DFT results

When the (102) surface of chalcopyrite AgInSe2 [I-42d] is calculated with r2SCAN+rVV10, the surface energy γ is 0.49 J m⁻².

When Cu16MnFe7Sn8Se32 [I-42m] is calculated with r2SCAN, the net magnetic moment μ is 0.00 μ_B/atom.